| Compound | Symmetry | System | Method | Softest optical mode frequency at q = 0 (negative if unstable) [cm^-1] |
|---|---|---|---|---|
| Janus SnSSe | - | - | PBE+D3(BJ) | 143.7 |
| In₃PAs₂ | Pmm2 | +2% biaxial strain in the (001) plane, other dimensions held | GFN1-xTB (tight binding) | 30.32 |